First-principles data

- Ca3Se8Y5 (space group R-3m, #166): r2SCAN absorption of a small sphere in water (400 to 700 nm) 23 μm²/μm³, absorption of a small sphere in water (700 to 1350 nm) 27 μm²/μm³
- LaNiSb (space group P6_3/mmc, #194): r2SCAN absorption of a small sphere in water (400 to 700 nm) 16 μm²/μm³, absorption of a small sphere in water (700 to 1350 nm) 5.6 μm²/μm³
- Al2Au4CuSr (space group R-3m, #166): r2SCAN absorption of a small sphere in water (400 to 700 nm) 24 μm²/μm³, absorption of a small sphere in water (700 to 1350 nm) 2.4 μm²/μm³
- Ca2FeAgN (space group P4/mmm): r2SCAN absorption of a small sphere in water (400 to 700 nm) 24 μm²/μm³, absorption of a small sphere in water (700 to 1350 nm) 7.9 μm²/μm³
- C3TaV5 (space group C2/m, #12): r2SCAN absorption of a small sphere in water (400 to 700 nm) 13 μm²/μm³, absorption of a small sphere in water (700 to 1350 nm) 5.1 μm²/μm³
- PtZn5 (space group P-62m, #189): r2SCAN absorption of a small sphere in water (400 to 700 nm) 14 μm²/μm³, absorption of a small sphere in water (700 to 1350 nm) 3.4 μm²/μm³
- SrIr3Zn2 (space group P6/mmm): r2SCAN absorption of a small sphere in water (400 to 700 nm) 19 μm²/μm³, absorption of a small sphere in water (700 to 1350 nm) 3.0 μm²/μm³
- Nb2V4W5 (space group P-1, #2): r2SCAN absorption of a small sphere in water (400 to 700 nm) 12 μm²/μm³, absorption of a small sphere in water (700 to 1350 nm) 4.2 μm²/μm³